First-principles data

Compound	Symmetry	Case	Functional	Remark	Surface energy per unit area [J m-2]
orthorhombic ordered Mg0.25Zn0.75O	Cmcm	(0 1 0)-oriented surface, 7.8 Å thick layer	LDA	doubtful: it includes the strain energy of another functional's geometry	2.8